Simulation summary

OH-terminated amorphous SiO$_2$ (4.1 OH nm⁻²), C atom (in C3H6O; bonded to 3 H and C; C-C 1.52 Å) of reacted acetone (inserted into a surface Si-O bond), adsorbed at an areal density of 0.69/nm²
functional: PBEsol ΔSCF on r2SCAN+rVV10 geometries
remark: not checked against measurements; one small patch, and a learned potential made the glass; the surface is metastable, as it has a lower form; other products may be lower
core-level C 1s binding-energy shift (relative to C bonded to 3 H and C in gaseous acetone): -0.42 eV